Computed values

An O atom (bonded to 1 In and 2 Zn; to 1 In and 3 Zn without the defect; 2.88 Å from the defect) at an O vacancy (charge +2; the missing O was bonded to 1 In and 3 Zn; nearest metals Zn at 2.2 Å, Zn at 2.2 Å, In at 2.6 Å, Zn at 2.6 Å and Zn at 3.5 Å) in amorphous indium zinc oxide with an atomic In:Zn ratio of 1:3 was studied in DFT (r2SCAN) (remark: such values missed their lab check; a learned potential made the glass; the sign means little, as η is near 1), where its electric quadrupole coupling constant C_Q of the O-17 nucleus equals -3.87 MHz and its quadrupole asymmetry parameter η equals 0.92.